DFT results

MoIr8(100) slab [I4/mmm], 16.3 Å film
functional: SG4
remark: doubtful: it includes the strain energy of another functional's geometry
γ_surf: 3.53 J/m²

InGaSe2 [P-6m2], Mg substituting for Ga (next to 1 In and 3 Se), 1 in 12
functional: r²SCAN+D3(BJ)
substitution energy: -0.27 eV

Ba2Ti5O9 [P4/mmm], Sr_Ba defect, 1 in 4
functional: HISS
near-Fermi-level density of states (DOS, window half-width ≈ 0.4 eV): 0.219 states/eV per atom

SrAlSiH [P3m1], (11-20) surface, 16.8 Å film
functional: hybrid DFT (HSE06)
calculated minimum direct band gap: 1.516 eV